Calculated properties

We ran r2SCAN on LiPdAg4 (C2/m) and found that its shear modulus is 33 GPa and its Young's modulus E is 88 GPa.

When HgF2 (Fm-3m) is calculated with r2SCAN, the shear modulus is 19 GPa and the Young's modulus E is 53 GPa.

When Cu2ZnO4 (I41/a) is calculated with r2SCAN+U, the shear modulus is 56 GPa and the Young's modulus E is 149 GPa.

We ran r2SCAN on Zr2Nb2C3 (C2/m) and found that its shear modulus is 141 GPa and its Young's modulus E is 344 GPa.

When Cu5FeAlRh5O13 (P3m1) is calculated with r2SCAN+U, the shear modulus is 51 GPa and the Young's modulus E is 141 GPa.

We ran r2SCAN+rVV10 on PbFCl-type PrOCl (P4/nmm) and found that its shear modulus is 42 GPa and its Young's modulus E is 108 GPa.

When Cr4HfTe5 (P-6m2) is calculated with r2SCAN, the shear modulus is 27 GPa and the Young's modulus E is 71 GPa.

We ran r2SCAN on Mg3Co2 (P4132) and found that its shear modulus is 33 GPa and its Young's modulus E is 87 GPa.

We ran r2SCAN on ZrWO4 (C2/m) and found that its shear modulus is 89 GPa and its Young's modulus E is 227 GPa.

We ran r2SCAN on Co3Ni (Pm-3m) and found that its shear modulus is 86 GPa and its Young's modulus E is 228 GPa.

When HfFeGaH (P4/nmm) is calculated with PBEsol, the shear modulus is 40 GPa and the Young's modulus E is 111 GPa.

We ran r2SCAN on Be4Ge5As6Po (F-43m) and found that its shear modulus is 54 GPa and its Young's modulus E is 130 GPa.

We ran r2SCAN on YMn3AlGe (P-6m2) and found that its shear modulus is 64 GPa and its Young's modulus E is 151 GPa.

When Sr7Tc8O24 (P-4m2) is calculated with r2SCAN, the shear modulus is 80 GPa and the Young's modulus E is 210 GPa.

When Co2Pd6B (Fm-3m) is calculated with r2SCAN, the shear modulus is 54 GPa and the Young's modulus E is 147 GPa.

When CaCr3O4 (Pm-3n) is calculated with r2SCAN+U, the shear modulus is 76 GPa and the Young's modulus E is 197 GPa.

When SiS (C2/c) is calculated with r2SCAN+rVV10, the shear modulus is 26 GPa and the Young's modulus E is 63 GPa.

When Mn2Ag (I4/mmm) is calculated with r2SCAN, the shear modulus is 48 GPa and the Young's modulus E is 123 GPa.

We ran r2SCAN on SrAl2O4 (P63) and found that its shear modulus is 46 GPa and its Young's modulus E is 118 GPa.

When ε-Fe5Al8 is calculated with r2SCAN, the shear modulus is 55 GPa and the Young's modulus E is 144 GPa.

When AgCuI2 (I-42d) is calculated with r2SCAN+rVV10, the shear modulus is 8 GPa and the Young's modulus E is 23 GPa.

We ran r2SCAN on Sc3GeSe2 (Immm) and found that its shear modulus is 57 GPa and its Young's modulus E is 140 GPa.

We ran r2SCAN on NaCa6Ni3O12 (R32) and found that its shear modulus is 71 GPa and its Young's modulus E is 181 GPa.

When CoRhBi2 (Pmm2) is calculated with r2SCAN+rVV10, the shear modulus is 17 GPa and the Young's modulus E is 46 GPa.

We ran r2SCAN+U on MoF3 (R-3c) and found that its shear modulus is 20 GPa and its Young's modulus E is 48 GPa.

When Sc2Sn (P63/mmc) is calculated with r2SCAN, the shear modulus is 42 GPa and the Young's modulus E is 106 GPa.

When Ti3V2Fe10Sn2Ge2Sb (I4/mmm) is calculated with r2SCAN, the shear modulus is 86 GPa and the Young's modulus E is 215 GPa.

When Nb5N6 (P63/mcm) is calculated with r2SCAN, the shear modulus is 165.4 GPa and the Young's modulus E is 416 GPa.

When Mn3Zn (P4/nmm) is calculated with r2SCAN, the shear modulus is 54 GPa and the Young's modulus E is 133 GPa.

When Ni3WO6 (R3) is calculated with r2SCAN+U, the shear modulus is 79 GPa and the Young's modulus E is 208 GPa.

We ran r2SCAN+rVV10 on Pr2B4O8ICl (P1) and found that its shear modulus is 32 GPa and its Young's modulus E is 81 GPa.

When MnFeGa2Rh4O12 (P-6m2) is calculated with r2SCAN+U, the shear modulus is 90 GPa and the Young's modulus E is 238 GPa.